WC predicts that Be2AsN3 (space group Cmc21) has a calculated band-gap energy of 3.60 eV.